First-principles data

Task: estimate the LAK on r2SCAN geometries result for an O atom (bonded to 2 In; 3.64 Å from the defect) at an O vacancy with one H 2.5 Å away (charge -1; as H on metal; the missing O was bonded to 3 In; the metals nearest to the vacant site are In at 1.6 Å, In at 1.9 Å, In at 2.2 Å, Ga at 3.2 Å and In at 3.5 Å) in amorphous indium-gallium oxide (1:1 In:Ga) (remark: such values missed their lab check; a learned potential made the glass; metals trap two of the electrons, and in HSE06 such forms are almost never as stable as charge +1).
Answer: quadrupole coupling C_Q of ¹⁷O 5.05 MHz

Q: What does r²SCAN give for an O atom (bonded to 2 Ga and 2 Zn; 3.14 Å from the defect) at interstitial H (charge -1; as H on metal; nearest metals Zn at 1.6 Å, Zn at 1.7 Å, Zn at 2.8 Å, Ga at 3.0 Å and Zn at 3.1 Å) in amorphous gallium-zinc oxide (2:1 Ga:Zn) (remark: such values missed their lab check; a learned potential made the glass; usually not the lowest form at this charge)?
A: The quadrupole coupling C_Q of ¹⁷O is 2.64 MHz and the field-gradient asymmetry η is 0.81.

Task: estimate the LAK on r2SCAN geometries result for an O atom (bonded to 1 In, 1 Ga and 2 Zn; 3.13 Å from the defect) at an O vacancy (charge 0; the missing O was bonded to 2 In and 1 Ga; nearest metals In at 1.4 Å, In at 2.3 Å, Ga at 2.4 Å, In at 3.1 Å and Zn at 3.2 Å) in a-InGaZnO₄ obtained at a quenching rate of 3 K ps⁻¹ (remark: such values missed their lab check; a learned potential made the glass).
Answer: quadrupole coupling C_Q of ¹⁷O 4.53 MHz

Q: What does r²SCAN give for an O atom (of a hydroxyl; neighbours Zn at 2.01 Å (which has 4 O), Zn at 2.13 Å (4 O), In at 2.28 Å (5 O); H at 1.031 Å; 1.03 Å from the defect) at interstitial H (charge -1; as a hydroxyl; nearest metals Zn at 2.3 Å, In at 2.5 Å, Zn at 2.5 Å, In at 2.7 Å and In at 3.0 Å) in amorphous In-Ga-Zn oxide (In:Ga:Zn = 3:1:1) (remark: such values missed their lab check; a learned potential made the glass; metals trap two of the electrons, and in HSE06 such forms are almost never as stable as charge +1)?
A: The quadrupole coupling C_Q of ¹⁷O is -2.80 MHz and the field-gradient asymmetry η is 0.72.

Task: estimate the LAK on r2SCAN geometries result for an O atom (bonded to 2 In and 1 Ga; 3.12 Å from the defect) at an O vacancy with one H 2.6 Å away (charge -1; as H on metal; the missing O was bonded to 3 In and 1 Zn; the metals nearest to the vacant site are In at 1.8 Å, Zn at 2.3 Å, In at 2.3 Å, In at 2.6 Å and Zn at 2.8 Å) in amorphous In-Ga-Zn-O (In:Ga:Zn = 2:1:3) (remark: such values missed their lab check; a learned potential made the glass; it may ionize in a larger cell; metals trap two of the electrons, and in HSE06 such forms are almost never as stable as charge +1).
Answer: quadrupole coupling C_Q of ¹⁷O 4.54 MHz

Task: estimate the r²SCAN result for an O atom (bonded to 1 In and 4 Zn; 3.13 Å from the defect) at an O vacancy (charge 0; the missing O was bonded to 2 In and 2 Zn; nearest metals Zn at 1.7 Å, In at 2.1 Å, In at 2.1 Å, Zn at 2.7 Å and Zn at 3.3 Å) in amorphous indium-zinc oxide (1:2 In:Zn) (remark: such values missed their lab check; a learned potential made the glass; it may ionize in a larger cell; the sign means little, as η is near 1).
Answer: quadrupole coupling C_Q of ¹⁷O -1.69 MHz and field-gradient asymmetry η 0.94

Q: What does r²SCAN give for an O atom (bonded to 2 Ga and 1 Zn; 3.10 Å from the defect) at an O vacancy holding one H (charge -1; as H on metal; the missing O was bonded to 1 In, 2 Ga and 1 Zn; nearest metals In at 1.6 Å, Ga at 2.0 Å, Ga at 2.1 Å, Zn at 2.7 Å and Ga at 3.5 Å) in amorphous In-Ga-Zn-O (In:Ga:Zn = 2:3:1) (remark: such values missed their lab check; a learned potential made the glass; it may ionize in a larger cell; metals trap two of the electrons, and in HSE06 such forms are almost never as stable as charge +1)?
A: The quadrupole coupling C_Q of ¹⁷O is 5.55 MHz and the field-gradient asymmetry η is 0.46.

Q: What does r²SCAN give for an O atom (bonded to 1 In and 2 Ga; 3.99 Å from the defect) at an O vacancy holding two H (charge +2; as one H on metal and a hydroxyl; the missing O was bonded to 3 Ga; nearest metals Ga at 1.5 Å, Zn at 2.9 Å, Ga at 3.0 Å, Ga at 3.0 Å and Ga at 3.0 Å) in amorphous In-Ga-Zn-O (In:Ga:Zn = 1:4:1) (remark: such values missed their lab check; a learned potential made the glass; includes a lasting rearrangement of the glass; the sign means little, as η is near 1)?
A: The quadrupole coupling C_Q of ¹⁷O is 5.44 MHz and the field-gradient asymmetry η is 0.97.